rutile TiO₂ ((001) epi film at 25% of full lattice-matching strain to WO₂, sp. gr. I4̄, ideal rutile coordinates with a ≤ b) was studied in PBEsol on r2SCAN+rVV10 geometries (remark: not checked against measurements; its symmetry isn't settled), where its a-axis Born effective charge averaged over the Ti atoms equals 5.89 e, its site-averaged b-axis Born effective charge of titanium equals 5.89 e, its average Born effective charge of Ti along the c axis equals 7.60 e, its a-axis Born effective charge averaged over the O atoms equals -2.95 e, its site-averaged b-axis Born effective charge of oxygen equals -2.95 e and its average Born effective charge of O along the c axis equals -3.80 e. Within PBEsol on r2SCAN+rVV10 geometries, perovskite SrTiO₃ with 1 Ti replaced by Hf in a supercell of 4 formula units ((001) layer biaxially strained by 0%, P1 space group, pseudocubic a axis no longer than b) (remark: not checked against measurements; for one orientation of the dopants) is found to have an a-axis Born effective charge averaged over the Ti atoms of 6.55 e, a site-averaged b-axis Born effective charge of titanium of 6.57 e, an average Born effective charge of Ti along the c axis of 6.33 e, an a-axis Born effective charge averaged over the O atoms of -3.01 e, a site-averaged b-axis Born effective charge of oxygen of -3.01 e and an average Born effective charge of O along the c axis of -2.99 e. (Y, H) co-doped rutile TiO₂ (1 Ti-site Y and 1 interstitial H in 8 f.u.) (lowest in energy of the arrangements tried, relaxed to σij = 0, P1 space group, indexed on the ideal rutile cell with a ≤ b) was studied in PBEsol on r2SCAN+rVV10 geometries (remark: not checked against measurements), where its a-axis Born effective charge averaged over the Ti atoms equals 5.60 e, its site-averaged b-axis Born effective charge of titanium equals 5.73 e, its average Born effective charge of Ti along the c axis equals 6.69 e, its a-axis Born effective charge averaged over the Y atoms equals 4.22 e, its site-averaged b-axis Born effective charge of yttrium equals 4.35 e and its average Born effective charge of Y along the c axis equals 4.97 e. Within PBEsol on r2SCAN+rVV10 geometries, rutile TiO₂ ((110) film clamped to the lattice of MoO2, space group Imma, the ideal rutile cell's axes a ≤ b) (remark: not checked against measurements) is found to have an a-axis Born effective charge averaged over the Ti atoms of 5.41 e, a site-averaged b-axis Born effective charge of titanium of 5.41 e, an average Born effective charge of Ti along the c axis of 7.34 e, an a-axis Born effective charge averaged over the O atoms of -2.70 e, a site-averaged b-axis Born effective charge of oxygen of -2.70 e and an average Born effective charge of O along the c axis of -3.67 e. Within PBEsol on r2SCAN+rVV10 geometries, Ruddlesden-Popper Sr2TiO4 with 1 Ca for Sr in 4 formula units (stress-free, space group Cm, the ideal Ruddlesden-Popper cell's axes a ≤ b) (remark: not checked against measurements) is found to have an a-axis Born effective charge averaged over the Ti atoms of 7.01 e, a site-averaged b-axis Born effective charge of titanium of 6.98 e, an average Born effective charge of Ti along the c axis of 5.16 e, an a-axis Born effective charge averaged over the O atoms of -2.94 e, a site-averaged b-axis Born effective charge of oxygen of -2.93 e and an average Born effective charge of O along the c axis of -2.65 e. Within PBEsol on r2SCAN+rVV10 geometries, anatase TiO2 with 1 Zn for Ti and 1 O vacancy in 8 formula units (lowest arrangement found, stress-free, space group Cm, the ideal anatase cell's axes a ≤ b) (remark: not checked against measurements) is found to have an a-axis Born effective charge averaged over the Ti atoms of 6.35 e, a site-averaged b-axis Born effective charge of titanium of 5.39 e, an average Born effective charge of Ti along the c axis of 5.51 e, an a-axis Born effective charge averaged over the Zn atoms of 2.62 e, a site-averaged b-axis Born effective charge of zinc of 1.82 e and an average Born effective charge of Zn along the c axis of 2.88 e. Within PBEsol on r2SCAN+rVV10 geometries, perovskite SrTiO₃ with 1 Ti replaced by Hf in a supercell of 4 formula units ((001) epilayer on SrRuO₃ with no strain relaxation, space group P4, pseudocubic axes chosen so that a ≤ b) (remark: not checked against measurements; functionals give different space groups; for one orientation of the dopants) is found to have an a-axis Born effective charge averaged over the Ti atoms of 6.87 e, a site-averaged b-axis Born effective charge of titanium of 6.87 e, an average Born effective charge of Ti along the c axis of 6.18 e, an a-axis Born effective charge averaged over the O atoms of -3.08 e, a site-averaged b-axis Born effective charge of oxygen of -3.08 e and an average Born effective charge of O along the c axis of -2.96 e. TiO₂ (anatase) (film with +3% equibiaxial strain in the (101) plane, C2/m symmetry, axes labeled as in undistorted anatase) was studied in PBEsol on r2SCAN+rVV10 geometries (remark: not checked against measurements), where its a-axis Born effective charge averaged over the Ti atoms equals 6.79 e, its site-averaged b-axis Born effective charge of titanium equals 6.13 e, its average Born effective charge of Ti along the c axis equals 5.67 e, its a-axis Born effective charge averaged over the O atoms equals -3.40 e, its site-averaged b-axis Born effective charge of oxygen equals -3.07 e and its average Born effective charge of O along the c axis equals -2.84 e. Within PBEsol on r2SCAN+rVV10 geometries, Y-doped rutile TiO₂ with 2 Y replacing Ti and 1 O vacancy per 8 formula units ((101) film strained to lattice-match MoO₂, minimum-energy configuration among those sampled, P1 space group, ideal rutile coordinate system) (remark: not checked against measurements) is found to have an a-axis Born effective charge averaged over the Ti atoms of 5.01 e, a site-averaged b-axis Born effective charge of titanium of 5.26 e, an average Born effective charge of Ti along the c axis of 5.90 e, an a-axis Born effective charge averaged over the Y atoms of 3.96 e, a site-averaged b-axis Born effective charge of yttrium of 4.13 e and an average Born effective charge of Y along the c axis of 4.75 e. perovskite SrTiO₃ with 3 Sr replaced by Ba in a supercell of 4 formula units (lowest arrangement found, (001) film clamped to the lattice of SrRuO3, space group P4mm, pseudocubic axes a ≤ b) was studied in PBEsol on r2SCAN+rVV10 geometries (remark: not checked against measurements; for one orientation of the dopants), where its a-axis Born effective charge averaged over the Ti atoms equals 7.04 e, its site-averaged b-axis Born effective charge of titanium equals 7.04 e, its average Born effective charge of Ti along the c axis equals 5.46 e, its a-axis Born effective charge averaged over the O atoms equals -3.25 e, its site-averaged b-axis Born effective charge of oxygen equals -3.25 e and its average Born effective charge of O along the c axis equals -2.76 e. a (111)-oriented SrTiO₃/SrZrO₃ perovskite superlattice (repeat unit of 1 + 1 cation layers, cell fully relaxed in P21/c, pseudocubic a, b, c from shortest to longest) was studied in PBEsol on r2SCAN+rVV10 geometries (remark: not checked against measurements), where its a-axis Born effective charge averaged over the Ti atoms equals 6.60 e, its site-averaged b-axis Born effective charge of titanium equals 6.58 e, its average Born effective charge of Ti along the c axis equals 6.58 e, its a-axis Born effective charge averaged over the O atoms equals -3.01 e, its site-averaged b-axis Born effective charge of oxygen equals -3.02 e and its average Born effective charge of O along the c axis equals -3.02 e. rutile TiO2 with 2 Y for Ti and 1 O vacancy in 8 formula units (lowest arrangement found, (001) film at 0% biaxial strain, space group Imm2, the ideal rutile cell's axes a ≤ b) was studied in PBEsol on r2SCAN+rVV10 geometries (remark: not checked against measurements), where its a-axis Born effective charge averaged over the Ti atoms equals 5.16 e, its site-averaged b-axis Born effective charge of titanium equals 5.16 e, its average Born effective charge of Ti along the c axis equals 5.91 e, its a-axis Born effective charge averaged over the Y atoms equals 4.06 e, its site-averaged b-axis Born effective charge of yttrium equals 4.06 e and its average Born effective charge of Y along the c axis equals 4.74 e. Within PBEsol on r2SCAN+rVV10 geometries, perovskite SrTiO3 with 2 Gd for Sr and 1 Sr vacancy in 8 formula units (lowest arrangement found, stress-free, space group Pmm2, pseudocubic axes a ≤ b ≤ c) (remark: not checked against measurements) is found to have an a-axis Born effective charge averaged over the Ti atoms of 6.85 e, a site-averaged b-axis Born effective charge of titanium of 6.86 e, an average Born effective charge of Ti along the c axis of 5.33 e, an a-axis Born effective charge averaged over the O atoms of -3.15 e, a site-averaged b-axis Born effective charge of oxygen of -3.15 e and an average Born effective charge of O along the c axis of -2.63 e. rutile TiO2 with 2 Ce for Ti in 8 formula units (one quasi-random cell, stress-free, space group P1, the ideal rutile cell's axes a ≤ b) was studied in PBEsol on r2SCAN+rVV10 geometries (remark: not checked against measurements; the rutile cell is partly reconstructed), where its a-axis Born effective charge averaged over the Ti atoms equals 5.61 e, its site-averaged b-axis Born effective charge of titanium equals 5.56 e, its average Born effective charge of Ti along the c axis equals 6.91 e, its a-axis Born effective charge averaged over the Ce atoms equals 5.62 e, its site-averaged b-axis Born effective charge of cerium equals 5.78 e and its average Born effective charge of Ce along the c axis equals 6.85 e. Er-doped anatase TiO₂ with 1 Er on the Ti sublattice and 1 H at interstitial sites per 8 f.u. (energetically most favorable arrangement found, no external stress, Cm space group, axes of the anatase parent cell with a ≤ b) was studied in PBEsol on r2SCAN+rVV10 geometries (remark: not checked against measurements), where its a-axis Born effective charge averaged over the Ti atoms equals 6.06 e, its site-averaged b-axis Born effective charge of titanium equals 6.29 e, its average Born effective charge of Ti along the c axis equals 5.46 e, its a-axis Born effective charge averaged over the Er atoms equals 3.74 e, its site-averaged b-axis Born effective charge of erbium equals 4.23 e and its average Born effective charge of Er along the c axis equals 4.20 e. rutile TiO2 with 1 Si for Ti in 8 formula units ((101) film clamped to the lattice of MoO2, space group P1, the ideal rutile cell's axes) was studied in PBEsol on r2SCAN+rVV10 geometries (remark: not checked against measurements), where its a-axis Born effective charge averaged over the Ti atoms equals 4.88 e, its site-averaged b-axis Born effective charge of titanium equals 5.11 e, its average Born effective charge of Ti along the c axis equals 7.08 e, its a-axis Born effective charge averaged over the Si atoms equals 4.04 e, its site-averaged b-axis Born effective charge of silicon equals 4.35 e and its average Born effective charge of Si along the c axis equals 5.56 e. Within PBEsol on r2SCAN+rVV10 geometries, anatase TiO₂:Si (1 Si_Ti per 8 f.u.) (fully optimized at 0 GPa, space group P4̄2m, anatase prototype axes, a ≤ b) (remark: not checked against measurements) is found to have an a-axis Born effective charge averaged over the Ti atoms of 6.26 e, a site-averaged b-axis Born effective charge of titanium of 6.26 e, an average Born effective charge of Ti along the c axis of 5.57 e, an a-axis Born effective charge averaged over the Si atoms of 4.88 e, a site-averaged b-axis Born effective charge of silicon of 4.88 e and an average Born effective charge of Si along the c axis of 4.40 e. Within PBEsol on r2SCAN+rVV10 geometries, rutile TiO₂–SiO₂ with (001) superlattice ordering (Amm2 phase at zero stress, repeating sequence of 3 and 3 cation layers, undistorted rutile axes chosen with a ≤ b) (remark: not checked against measurements) is found to have an a-axis Born effective charge averaged over the Ti atoms of 5.61 e, a site-averaged b-axis Born effective charge of titanium of 5.61 e, an average Born effective charge of Ti along the c axis of 5.48 e, an a-axis Born effective charge averaged over the Si atoms of 4.05 e, a site-averaged b-axis Born effective charge of silicon of 4.05 e and an average Born effective charge of Si along the c axis of 5.34 e.